{"formula": "As_Si–H complex near the interface of HfO2/SiO2 on Si0.75Ge0.25(001) strained to Si", "case": "3.1 Å into Si0.75Ge0.25 from interface 1 (top (001) face of Si0.75Ge0.25, in contact with SiO2)", "xc": "HISS", "remark": "one site in one model; the passivant doesn't stay bonded at the defect; not checked against measurements", "passivation reaction energy E_r (products minus reactants) using H2 molecules as the reference, with the Fermi level halfway between the Si0.75Ge0.25 band edges [eV]": 0.87}
{"formula": "C dangling bond (backed by three Si) with added H near the interface of nitrided SiO2 on 4H-SiC(11-20)", "case": "depth 0.8 Å in 4H-SiC, interface 1", "xc": "DFT-HSE06", "remark": "one site in one model; a lower structure may be missing; this method missed its lab check", "reaction energy ΔE for passivation with H2 molecules as the atom reservoir (ΔE < 0 if exothermic, E_F at midgap in 4H-SiC) [eV]": -2.23}
{"formula": "B on Si's site with added H near the interface of SiO2 on Si(001) (model 3)", "case": "7.7 Å into the Si from interface 1", "xc": "DFT-r2SCAN", "remark": "one site in one model; not checked against measurements", "reaction energy ΔE for passivation with a reservoir of H2 molecules (Fermi level in the middle of the silicon band gap, negative when exothermic) [eV]": 0.55}
{"formula": "C on N's site with added H near the interface of Al2O3 on GaN(0001)", "case": "1.5 Å deep in GaN, interface 1, Ga-face (0001) GaN/Al2O3", "xc": "DFT-r2SCAN", "remark": "one site in one model; its depth differs with its charge; not checked against measurements", "passivation reaction energy E_r (products minus reactants) using H2 molecules as the reference, with the Fermi level halfway between the GaN band edges [eV]": -0.58}
{"formula": "N replacing O, plus added H, near the interface of an amorphous Al2O3 layer on amorphous InGa3Zn2O8", "case": "2.5 Å from interface 1 on the amorphous InGa3Zn2O8 side", "xc": "DFT-HSE06", "remark": "one site in one model; includes a wider rearrangement of the stack; an unsure charge correction; the passivant doesn't stay bonded at the defect; not checked against measurements", "energy change on passivation, atoms exchanged with H2 molecules, Fermi level at midgap of amorphous InGa3Zn2O8 (negative if exothermic) [eV]": -1.93}
{"formula": "dangling bond on nitrogen bridging two silicon atoms, with hydrogen introduced, near the interface of a Si3N4 film on (001)-oriented Si", "case": "z = 0.6 Å into Si, with z = 0 at interface 1", "xc": "DFT-HSE06", "remark": "one site in one model; a lower structure may be missing; this method missed its lab check", "reaction energy ΔE for passivation with a reservoir of H2 molecules (Fermi level in the middle of the silicon band gap, negative when exothermic) [eV]": -1.54}
{"formula": "near-interface V_As–H defect at Al2O3 on the cation-terminated In0.5Ga0.5As(001) surface", "case": "interface 1 (cation-terminated upper (001) face of In0.5Ga0.5As under Al2O3), 4.9 Å into In0.5Ga0.5As", "xc": "DFT-r2SCAN", "remark": "one site in one model; includes a wider rearrangement of the stack; not checked against measurements", "passivation reaction energy E_r (products minus reactants) using H2 molecules as the reference, with the Fermi level halfway between the In0.5Ga0.5As band edges [eV]": -0.15}